Simulation summary

crystal & case & functional & remark & energy relative to the bulk rutile (P42/mnm) phase and free O2 at 0 K [meV per cation] & energy of the crystal that it was cut from relative to the bulk rutile (P42/mnm) phase [meV per cation] \\
\hline
freestanding anatase (I41/amd) TiO$_2$ (101) slab with 4 cation layers & (2×1) surface cell, 2 extra O in peroxide form per face per 39 Å² & LDA on r2SCAN+rVV10 geometries & not checked against measurements; these methods wrongly put other TiO2 phases below rutile & 233.7 & -35.8 \\